DFT results

BaTe4O9 [C2/c, #15] / r2SCAN / electronic contribution to the dielectric constant: 4.07 / ionic contribution to the dielectric constant: 13.9 / n: 2.02 / optical anisotropy Δn: 0.188 / sub-gap reflectivity R: 0.114 / electronic polarisability: 29.0 Å³ per formula unit
C6H4CuN6O4 [C2/m] / r2SCAN+rVV10 and HSE06 (remark: has imaginary modes) / electronic contribution to the dielectric constant: 2.83 / n: 1.68 / optical anisotropy Δn: 0.155 / sub-gap reflectivity R: 0.065 / electronic polarisability: 22.2 Å³ per formula unit / highest polar LO phonon frequency: 3276 1/cm
Mn(CO3)(SO4) [P2_1/m, #11] / r2SCAN+U+rVV10 and HSE06 (remark: has imaginary modes) / electronic contribution to the dielectric constant: 3.32 / n: 1.82 / optical anisotropy Δn: 0.260 / sub-gap reflectivity R: 0.085 / electronic polarisability: 12.3 Å³ per formula unit / highest polar LO phonon frequency: 1784 1/cm
Ca2AgGaF8 [Cmmm, #65] / r2SCAN / electronic contribution to the dielectric constant: 2.22 / ionic contribution to the dielectric constant: 5.48 / n: 1.49 / optical anisotropy Δn: 0.034 / sub-gap reflectivity R: 0.039 / electronic polarisability: 12.1 Å³ per formula unit
Sr2Cu2ZnO2S2 [I4/mmm] / r2SCAN / electronic contribution to the dielectric constant: 5.92 / ionic contribution to the dielectric constant: 12.8 / n: 2.43 / optical anisotropy Δn: 0.082 / sub-gap reflectivity R: 0.174 / electronic polarisability: 21.0 Å³ per formula unit
Sr2AlNbO6 [Fm-3m, #225] / r2SCAN / electronic contribution to the dielectric constant: 4.24 / ionic contribution to the dielectric constant: 21.5 / n: 2.06 / optical anisotropy Δn: 0.000 / sub-gap reflectivity R: 0.120 / electronic polarisability: 14.6 Å³ per formula unit
Ba2Ag2TeSF2 [P4mm, #99] / HSE06 / electronic contribution to the dielectric constant: 4.98 / n: 2.23 / optical anisotropy Δn: 0.265 / sub-gap reflectivity R: 0.145 / electronic polarisability: 25.2 Å³ per formula unit
Ag2MnTi2S6 [P-31m, #162] / HSE06 / electronic contribution to the dielectric constant: 11.1 / n: 3.33 / optical anisotropy Δn: 0.479 / sub-gap reflectivity R: 0.289 / electronic polarisability: 38.7 Å³ per formula unit
Lu6Ge4O17 [P2/c, #13] / HSE06 / electronic contribution to the dielectric constant: 3.27 / n: 1.81 / optical anisotropy Δn: 0.013 / sub-gap reflectivity R: 0.083 / electronic polarisability: 37.6 Å³ per formula unit
RbFe2Te3 [Cmcm, #63] / r2SCAN+rVV10 and PBEsol+U / electronic contribution to the dielectric constant: 11.3 / ionic contribution to the dielectric constant: 3.52 / n: 3.36 / optical anisotropy Δn: 0.875 / sub-gap reflectivity R: 0.293 / electronic polarisability: 34.8 Å³ per formula unit
La3InS6 [P21212] / r2SCAN / electronic contribution to the dielectric constant: 6.97 / ionic contribution to the dielectric constant: 12.1 / n: 2.64 / optical anisotropy Δn: 0.068 / sub-gap reflectivity R: 0.203 / electronic polarisability: 38.7 Å³ per formula unit
alpha-Bi2Mo3O12 / r2SCAN / electronic contribution to the dielectric constant: 5.06 / ionic contribution to the dielectric constant: 20.2 / n: 2.25 / optical anisotropy Δn: 0.151 / sub-gap reflectivity R: 0.148 / electronic polarisability: 32.9 Å³ per formula unit
EuI2 [Pnma, #62] / r2SCAN+rVV10 and PBEsol+U / electronic contribution to the dielectric constant: 4.31 / ionic contribution to the dielectric constant: 2.81 / n: 2.08 / optical anisotropy Δn: 0.052 / sub-gap reflectivity R: 0.122 / electronic polarisability: 15.3 Å³ per formula unit
TlSbF4 [P2_1/c, #14] / HSE06 / electronic contribution to the dielectric constant: 2.94 / n: 1.72 / optical anisotropy Δn: 0.069 / sub-gap reflectivity R: 0.069 / electronic polarisability: 10.0 Å³ per formula unit
Sr2RuIrO6 [R-3, #148] / PBEsol+U / electronic contribution to the dielectric constant: 25.1 / ionic contribution to the dielectric constant: 19.8 / n: 5.01 / optical anisotropy Δn: 0.296 / sub-gap reflectivity R: 0.445 / electronic polarisability: 25.5 Å³ per formula unit
NiAl2O4 [Imma, #74] / r2SCAN+U and HSE06 / electronic contribution to the dielectric constant: 3.36 / ionic contribution to the dielectric constant: 5.12 / n: 1.83 / optical anisotropy Δn: 0.008 / sub-gap reflectivity R: 0.086 / electronic polarisability: 6.84 Å³ per formula unit [experiment: NiAl2O4 (Fd-3m): refractive index 1.875 (at 589 nm)]
BaCaZr2O6 [Imm2, #44] / r2SCAN (remark: has imaginary modes) / electronic contribution to the dielectric constant: 4.39 / n: 2.09 / optical anisotropy Δn: 0.002 / sub-gap reflectivity R: 0.125 / electronic polarisability: 17.7 Å³ per formula unit / highest polar LO phonon frequency: 787 1/cm
TlSc(SO4)2 [P-3m1, #164] / r2SCAN (remark: has imaginary modes) / electronic contribution to the dielectric constant: 2.78 / n: 1.67 / optical anisotropy Δn: 0.020 / sub-gap reflectivity R: 0.063 / electronic polarisability: 17.0 Å³ per formula unit / highest polar LO phonon frequency: 1275 1/cm
La3As2O7Cl [P4_2/mnm, #136] / HSE06 / electronic contribution to the dielectric constant: 3.45 / n: 1.86 / optical anisotropy Δn: 0.015 / sub-gap reflectivity R: 0.090 / electronic polarisability: 25.5 Å³ per formula unit
CuInZrSe3 [Cmcm, #63] / r2SCAN / electronic contribution to the dielectric constant: 13.9 / ionic contribution to the dielectric constant: 48.5 / n: 3.73 / optical anisotropy Δn: 0.396 / sub-gap reflectivity R: 0.333 / electronic polarisability: 27.2 Å³ per formula unit
HgBeSe2 [P-4m2, #115] / HSE06 / electronic contribution to the dielectric constant: 7.49 / n: 2.74 / optical anisotropy Δn: 0.082 / sub-gap reflectivity R: 0.216 / electronic polarisability: 14.8 Å³ per formula unit
SrTiTeO6 [P312] / HSE06 / electronic contribution to the dielectric constant: 3.53 / n: 1.88 / optical anisotropy Δn: 0.269 / sub-gap reflectivity R: 0.093 / electronic polarisability: 13.7 Å³ per formula unit
MgNbRuIn [F-43m, #216] / r2SCAN / electronic contribution to the dielectric constant: 27.4 / ionic contribution to the dielectric constant: 26.0 / n: 5.24 / optical anisotropy Δn: 0.000 / sub-gap reflectivity R: 0.462 / electronic polarisability: 14.4 Å³ per formula unit
Zn3(BO3)2 [P-1] / r2SCAN / electronic contribution to the dielectric constant: 2.98 / ionic contribution to the dielectric constant: 4.01 / n: 1.73 / optical anisotropy Δn: 0.095 / sub-gap reflectivity R: 0.071 / electronic polarisability: 11.8 Å³ per formula unit [experiment: Zn3(BO3)2 (phase not stated): refractive index 1.669 (at 589 nm, least principal value)]